Relaxed structures from a DFT study of N on O's site next to N on O's site in Sc2O3 (Ia-3)

They can include metastable forms, forms that only their symmetry keeps from distorting, and reference structures, such as a clean host or a free molecule. Many lattices were held, and may come from another functional. Learned potentials proposed many of the starting structures, and made any amorphous part.

A supercell with the defect (2 N, 46 O and 32 Sc atoms, charge +3, net moment 1 μB), relaxed in r2SCAN:
80
Lattice="0 9.8337 0 0 0 -9.8337 -9.8337 0 0" pbc="T T T"
Sc -0.052 0.141 -9.703
Sc -9.771 4.764 -9.693
Sc -2.651 7.125 -9.665
Sc -7.208 7.624 -9.66
O -6.315 1.283 -8.885
O -3.507 3.634 -8.888
O -1.403 8.591 -8.877
O -8.391 6.144 -8.806
O -1.308 5.896 -8.566
O -3.633 0.945 -8.464
O -0.96 1.443 -8.532
O -8.845 3.455 -8.519
O -6.184 3.968 -8.46
O -4.037 6.306 -8.507
O -5.801 8.452 -8.505
O -8.525 8.869 -8.515
Sc -4.911 2.457 -7.719
Sc -9.822 7.372 -7.716
Sc -7.024 0.011 -7.364
Sc -2.139 0.012 -7.358
Sc -2.808 4.906 -7.369
Sc -7.678 4.89 -7.338
Sc -9.829 2.459 -6.999
Sc -4.925 7.378 -6.964
O -8.55 0.935 -6.329
O -1.28 3.989 -6.343
O -6.202 5.854 -6.288
O -3.632 8.9 -6.303
O -5.858 1.392 -6.209
O -3.972 3.533 -6.211
O -8.908 6.315 -6.172
O -0.934 8.437 -6.191
O -1.395 1.298 -5.87
O -8.446 3.616 -5.852
O -3.525 6.206 -5.853
O -6.313 8.548 -5.844
Sc -0.013 0.07 -4.952
Sc -4.908 0.013 -4.928
Sc -7.359 2.13 -4.942
Sc -2.474 2.788 -4.948
Sc -9.821 4.856 -4.944
Sc -4.925 4.91 -4.923
Sc -7.329 7.007 -4.925
Sc -2.52 7.745 -4.938
O -3.527 1.294 -3.983
O -6.306 3.627 -3.98
O -1.444 6.168 -3.949
O -8.409 8.584 -3.947
O -8.872 1.426 -3.651
O -0.963 3.486 -3.653
O -8.543 5.832 -3.561
O -5.845 6.294 -3.613
O -3.995 8.459 -3.619
O -1.309 8.928 -3.571
O -6.187 0.951 -3.527
O -3.645 3.966 -3.526
Sc -0.024 7.389 -3.25
Sc -4.916 2.46 -2.82
Sc -2.821 0.02 -2.46
Sc -7.642 0.095 -2.538
Sc -2.186 4.813 -2.536
Sc -7.021 4.901 -2.458
Sc -9.832 2.456 -2.125
Sc -4.922 7.378 -2.111
O -1.285 0.948 -1.367
O -8.541 3.955 -1.361
O -3.984 1.408 -1.298
O -5.846 3.512 -1.298
O -3.452 5.931 -1.346
O -6.366 8.823 -1.348
N -0.095 6.746 -1.126
N -9.337 7.762 -1.1
O -8.446 1.194 -0.962
O -1.378 3.709 -0.959
O -6.242 6.171 -0.926
O -3.596 8.581 -0.931
Sc -4.944 0.046 -0.007
Sc -2.492 2.134 -0.015
Sc -7.334 2.776 -0.01
Sc -4.895 4.867 -0.007

A supercell with the defect (2 N, 46 O and 32 Sc atoms, charge +3, net moment 1 μB), relaxed in HSE06:
80
Lattice="0 9.8337 0 0 0 -9.8337 -9.8337 0 0" pbc="T T T"
Sc -0.054 0.148 -9.697
Sc -9.771 4.762 -9.692
Sc -2.656 7.127 -9.66
Sc -7.204 7.624 -9.659
O -6.314 1.283 -8.883
O -3.51 3.635 -8.886
O -1.403 8.592 -8.874
O -8.394 6.145 -8.81
O -1.309 5.898 -8.568
O -3.633 0.949 -8.464
O -0.964 1.444 -8.53
O -8.846 3.457 -8.519
O -6.186 3.964 -8.46
O -4.034 6.304 -8.503
O -5.804 8.453 -8.502
O -8.525 8.866 -8.52
Sc -4.912 2.457 -7.717
Sc -9.824 7.372 -7.716
Sc -7.025 0.011 -7.363
Sc -2.141 0.013 -7.356
Sc -2.807 4.906 -7.368
Sc -7.677 4.893 -7.34
Sc -9.829 2.46 -6.999
Sc -4.924 7.378 -6.963
O -8.55 0.938 -6.328
O -1.28 3.986 -6.34
O -6.203 5.856 -6.286
O -3.631 8.898 -6.299
O -5.861 1.39 -6.209
O -3.968 3.535 -6.211
O -8.907 6.314 -6.174
O -0.936 8.439 -6.19
O -1.393 1.298 -5.872
O -8.446 3.618 -5.857
O -3.525 6.207 -5.854
O -6.31 8.547 -5.846
Sc -0.012 0.071 -4.952
Sc -4.908 0.013 -4.926
Sc -7.358 2.134 -4.942
Sc -2.474 2.785 -4.947
Sc -9.82 4.855 -4.947
Sc -4.924 4.909 -4.922
Sc -7.326 7.007 -4.926
Sc -2.521 7.745 -4.937
O -3.527 1.293 -3.978
O -6.305 3.628 -3.975
O -1.442 6.167 -3.942
O -8.407 8.585 -3.942
O -8.868 1.425 -3.651
O -0.966 3.488 -3.652
O -8.54 5.835 -3.569
O -5.846 6.292 -3.611
O -3.991 8.461 -3.616
O -1.306 8.924 -3.571
O -6.185 0.957 -3.529
O -3.646 3.961 -3.529
Sc -0.02 7.388 -3.263
Sc -4.916 2.46 -2.817
Sc -2.82 0.019 -2.458
Sc -7.637 0.1 -2.54
Sc -2.19 4.809 -2.538
Sc -7.021 4.902 -2.458
Sc -9.832 2.456 -2.126
Sc -4.921 7.378 -2.111
O -1.285 0.952 -1.361
O -8.54 3.95 -1.359
O -3.982 1.404 -1.297
O -5.847 3.517 -1.297
O -3.446 5.932 -1.344
O -6.37 8.824 -1.347
N -0.095 6.742 -1.142
N -9.335 7.747 -1.114
O -8.451 1.193 -0.966
O -1.374 3.71 -0.964
O -6.235 6.175 -0.926
O -3.6 8.578 -0.93
Sc -4.944 0.045 -0.004
Sc -2.494 2.136 -0.013
Sc -7.333 2.776 -0.009
Sc -4.896 4.868 -0.003

A supercell with the defect (2 N, 46 O and 32 Sc atoms, charge +3, net moment 1 μB), relaxed in PBEsol:
80
Lattice="0 9.8337 0 0 0 -9.8337 -9.8337 0 0" pbc="T T T"
Sc -0.054 0.141 -9.704
Sc -9.768 4.762 -9.699
Sc -2.661 7.122 -9.662
Sc -7.205 7.631 -9.657
O -6.314 1.283 -8.882
O -3.51 3.634 -8.887
O -1.401 8.592 -8.875
O -8.392 6.144 -8.805
O -1.308 5.901 -8.58
O -3.633 0.947 -8.468
O -0.962 1.44 -8.532
O -8.842 3.458 -8.519
O -6.185 3.964 -8.463
O -4.038 6.303 -8.504
O -5.801 8.455 -8.503
O -8.524 8.866 -8.51
Sc -4.911 2.456 -7.724
Sc -9.823 7.373 -7.724
Sc -7.02 0.012 -7.361
Sc -2.134 0.011 -7.357
Sc -2.814 4.905 -7.369
Sc -7.684 4.892 -7.338
Sc -9.829 2.46 -6.995
Sc -4.926 7.378 -6.957
O -8.55 0.938 -6.325
O -1.282 3.989 -6.342
O -6.204 5.855 -6.286
O -3.632 8.9 -6.3
O -5.86 1.39 -6.209
O -3.971 3.538 -6.214
O -8.908 6.311 -6.175
O -0.937 8.441 -6.194
O -1.393 1.298 -5.873
O -8.45 3.617 -5.853
O -3.526 6.207 -5.855
O -6.311 8.547 -5.844
Sc -0.014 0.067 -4.952
Sc -2.474 2.791 -4.95
Sc -4.908 0.013 -4.928
Sc -7.361 2.127 -4.942
Sc -9.822 4.859 -4.945
Sc -4.927 4.911 -4.924
Sc -7.333 7.003 -4.924
Sc -2.518 7.75 -4.936
O -3.531 1.295 -3.982
O -6.303 3.628 -3.978
O -1.444 6.168 -3.942
O -8.412 8.583 -3.943
O -8.871 1.423 -3.653
O -0.966 3.487 -3.656
O -8.542 5.833 -3.565
O -5.848 6.292 -3.613
O -3.995 8.462 -3.619
O -1.312 8.927 -3.572
O -6.189 0.956 -3.531
O -3.645 3.962 -3.533
Sc -0.025 7.389 -3.236
Sc -4.917 2.46 -2.825
Sc -2.828 0.02 -2.461
Sc -7.645 0.097 -2.541
Sc -2.187 4.809 -2.54
Sc -7.016 4.901 -2.46
Sc 0 2.454 -2.122
Sc -4.923 7.379 -2.106
O -1.288 0.952 -1.363
O -8.539 3.947 -1.362
O -3.985 1.405 -1.299
O -5.846 3.517 -1.299
O -3.455 5.933 -1.344
O -6.366 8.822 -1.346
N -0.041 6.727 -1.12
N -9.34 7.781 -1.092
O -8.449 1.194 -0.966
O -1.376 3.707 -0.966
O -6.241 6.172 -0.928
O -3.599 8.582 -0.934
Sc -4.944 0.048 -0.007
Sc -2.494 2.13 -0.015
Sc -7.333 2.779 -0.01
Sc -4.898 4.866 -0.007

A supercell with the defect (2 N, 46 O and 32 Sc atoms, charge +3, net moment 1 μB), relaxed in RPBE:
80
Lattice="0 9.8337 0 0 0 -9.8337 -9.8337 0 0" pbc="T T T"
Sc -0.046 0.141 -9.704
Sc -9.775 4.758 -9.694
Sc -2.649 7.124 -9.667
Sc -7.209 7.626 -9.66
O -6.324 1.278 -8.888
O -3.497 3.637 -8.892
O -1.409 8.596 -8.878
O -8.387 6.138 -8.815
O -1.306 5.894 -8.561
O -3.637 0.94 -8.46
O -0.958 1.452 -8.537
O -8.845 3.443 -8.524
O -6.178 3.97 -8.455
O -4.04 6.311 -8.511
O -5.795 8.444 -8.51
O -8.524 8.868 -8.504
Sc -4.91 2.456 -7.721
Sc -9.823 7.371 -7.717
Sc -7.023 0.01 -7.363
Sc -2.139 0.012 -7.359
Sc -2.807 4.907 -7.37
Sc -7.677 4.888 -7.34
Sc -9.828 2.458 -6.997
Sc -4.924 7.377 -6.963
O -1.275 3.995 -6.352
O -8.554 0.928 -6.337
O -6.198 5.85 -6.297
O -3.635 8.904 -6.311
O -5.854 1.399 -6.206
O -3.974 3.527 -6.209
O -8.911 6.322 -6.169
O -0.93 8.428 -6.186
O -1.403 1.295 -5.868
O -3.514 6.202 -5.851
O -8.438 3.619 -5.85
O -6.322 8.55 -5.841
Sc -0.014 0.066 -4.95
Sc -4.907 0.012 -4.928
Sc -7.358 2.127 -4.941
Sc -2.474 2.79 -4.948
Sc -9.82 4.857 -4.944
Sc -4.924 4.91 -4.923
Sc -7.33 7.006 -4.924
Sc -2.518 7.746 -4.937
O -3.519 1.292 -3.987
O -6.313 3.629 -3.984
O -1.452 6.168 -3.948
O -8.401 8.582 -3.945
O -8.876 1.43 -3.655
O -0.958 3.479 -3.657
O -8.545 5.825 -3.551
O -5.84 6.3 -3.617
O -4 8.451 -3.622
O -1.307 8.934 -3.559
O -6.183 0.945 -3.517
O -3.648 3.972 -3.518
Sc -0.024 7.387 -3.243
Sc -4.916 2.46 -2.823
Sc -2.82 0.019 -2.46
Sc -7.646 0.091 -2.537
Sc -2.181 4.817 -2.534
Sc -7.021 4.9 -2.458
Sc -9.832 2.454 -2.127
Sc -4.921 7.377 -2.11
O -1.279 0.943 -1.375
O -8.546 3.955 -1.372
O -3.451 5.935 -1.355
O -6.37 8.817 -1.355
O -3.988 1.414 -1.296
O -5.841 3.505 -1.296
N -0.101 6.738 -1.125
N -9.396 7.795 -1.093
O -8.436 1.188 -0.959
O -1.386 3.712 -0.957
O -6.251 6.165 -0.925
O -3.585 8.586 -0.931
Sc -4.946 0.047 -0.012
Sc -2.491 2.132 -0.018
Sc -7.333 2.774 -0.014
Sc -4.891 4.865 -0.011
